First-principles data

Task: estimate the r2SCAN+SOC result for K2Au2SeS [Pmc21].
Answer: excess enthalpy over a mechanical mixture of Pnma KAuS and Pnma KAuSe 2.190 meV/atom